Computed values

At the DFT-r2SCAN level, rutile HfO2 shows a directional harmonic mean hole mass ⟨1/mh*⟩⁻¹ of 1.927 m0. At the DFT (LDA) level, a neutral As vacancy defect (Vac_{As}) in ordered InSb0.75As0.25 [P-43m] (32-atom cell, from the pure elements) (remark: doubtful: it includes the strain energy of another functional's geometry) shows a formation energy of 2.82 eV. According to DFT-PBEsol, Ni3In2Bi2(1 1 0) [C2/m] (11.9 Å film) has a DOS near EF (about ±0.2 eV) of 0.583 states/eV per atom. At the revPBE level, Si2GeC [P-4m2] shows a DOS near EF (about ±0.4 eV) of 0.185 states/eV per atom. At the PET-OMat-S (machine-learned potential) level, ZrSnSe4 [P2/m] (remark: doubtful: it includes the strain energy of another functional's geometry) shows a formation energy of -0.78 eV per atom. According to MACE-MPA-0 (machine-learned potential), Hf substituting for Sc in ScInAl2O6 [R3] (1 in 4) has a substitution energy of 0.18 eV. According to DFT-PBEsol, Hf2SiGe3N8 [Cm] (remark: doubtful) has a directional harmonic mean hole mass ⟨1/mh*⟩⁻¹ of 0.879 m0. According to PBE+D3(BJ), a nanosheet of VSnSe4 [C2/m] (2 layers) (remark: doubtful) has a spin polarization near the Fermi level of 46.58 %. At the PBE+D3(BJ) level, N at the O position (N_{O}) in LaZnSbO [P4/nmm] (1 in 8) shows a theoretical occupied-unoccupied gap of 0.000 eV. At the DFT-PBEsol level, the (110) surface of MoC [F-43m] (14.8 Å film) shows a DOS near EF (about ±0.2 eV) of 0.603 states/eV per atom. According to DFT-PBEsol, a neutral In vacancy defect (Vac_{In}) in InGa2AlO6 [R3] (40-atom cell) has a total spin magnetic moment of the cell of 2.999 μB and a maximum local spin moment of 0.390 μB. At the DFT-PBEsol level, Al2O3 [R-3] shows an a of 4.816 Å and a c of 13.44 Å.